Computed values

When an O atom (bonded to 3 In and 1 Ga at 1.89 to 2.32 Å) in amorphous InGaZnO4 (cooled at 270 K/ps) (defect-free, quenched sample 6) is calculated with r2SCAN meta-GGA (remark: such values missed their lab check; a learned potential made the glass), the ¹⁷O quadrupole coupling constant (C_Q) is -4.19 MHz and the η<sub>Q</sub> is 0.13.